formula, space group, system, method, remark, result
Fe₂S₃, "R-3c, rhombohedral", -, PBEsol+SOC, -, electronic density of states near the Fermi level (within about 0.2 eV) 0.648 states/eV per atom
Rb₂VBr₅, "I4mm, tetragonal", "-2.4% [001] uniaxial strain, lateral dimensions fixed", mBEEF, -, net magnetization 0.25 μB/atom
Au₃Sn, "Pmmn, orthorhombic", -, DFT-PBEsol, -, enthalpy of formation -0.08 eV/atom
Ga₄N₂PAs, "P3m1, trigonal", "P3m1 configuration, 20% heteroatomic pairs", DFT-PBEsol, -, enthalpy of formation -0.20 eV/atom
FePdS₂, "P-6m2, hexagonal", under uniaxial strain of -3% in the [0001] direction, DFT (r2SCAN), -, electronic density of states near the Fermi level (within about 0.2 eV) 0.511 states/eV per atom; mean Fermi velocity ⟨vF⟩ 3.977 10⁵ m/s; spin polarization near the Fermi level 24.74 %; largest local magnetic moment (spin contribution) 2.522 μ_B
CsO₂Cl, "Cmcm, orthorhombic", -, hybrid DFT (HSE06), -, calculated lowest direct band-gap energy E_dir 4.558 eV; reciprocal of the direction-averaged inverse hole effective mass 2.261 m_0
Sr₄PbSnS₆, "C2/m, monoclinic", -, GLLB-SC, doubtful, reciprocal of the direction-averaged inverse hole effective mass 0.505 m_0
W7O6F30, R-3, on the lattice of Te7O6F30, r²SCAN+rVV10, -, average nearest-neighbor distance 1.849 Å; mean W-site bond distance (CN = 6) 1.856 Å
MoP2, C2/m, -1.2% uniaxial strain along [001], DFT-PBEsol, -, volume per atom 14.2 Å^3/atom
Hf₂MnIr₂NiAl₂, "P-4m2, tetragonal", -, DFT-PBEsol, -, volume per atom 14.5 Å^3/atom
PbGe₂Br₆, "C2/m, monoclinic", -, rev-vdW-DF2, -, electron effective mass m* 0.39 m_0
BaMgF4, Cmcm, -, DFT-PBEsol, doubtful: two programs disagree under PBEsol, reciprocal of the direction-averaged inverse hole effective mass 4.411 m_0